| crystal | space group | theory | result |
|---|---|---|---|
| LaCo2Si | No. 63 | r²SCAN | number of electrons in occupied 3p states per Si atom 3.0; EF-referenced center of mass of the occupied Si 3p partial DOS -3.33 eV |
| SrMgPt2Al | No. 119 | r²SCAN | number of electrons in occupied 5d states per Pt atom 9.3; EF-referenced center of mass of the occupied Pt 5d partial DOS -3.42 eV; number of electrons in occupied 3p states per Al atom 2.4; EF-referenced center of mass of the occupied Al 3p partial DOS -3.41 eV |
| Sr2Eu(PO4)2 | No. 166 | r²SCAN | number of electrons in occupied 2p states per O atom 4.9; centroid of the occupied O 2p PDOS (E_VBM = 0) -7.24 eV |
| Ba3Ti2S7 | I4/mmm | r²SCAN | number of electrons in occupied 5p states per Ba atom 6.0; centroid of the occupied Ba 5p PDOS (E_VBM = 0) -12.36 eV; number of electrons in occupied 3d states per Ti atom 2.6; number of electrons in occupied 3p states per S atom 5.0; centroid of the occupied S 3p PDOS (E_VBM = 0) -2.28 eV |